Calculated properties

GGA-PBEsol run on α-cristobalite SiO2(101) with 2.4 OSiMe3 and 2.4 OH per nm², band of the rock of CH3 bonded to Si (mixed with the motion of the slab's own bonds; the highest in wavenumber of 3 such; 4 modes per cell) at the reacting site before the step O-H* + HfCl4 → O-HfCl3* + HCl, 1.6 nm² cell (remark: not checked against measurements; one of several forms of this termination; less sure, as it couples to atoms that were held; rough, from few k-points) finished: infrared intensity (per cell, summed over both in-plane directions) = 330 km/mol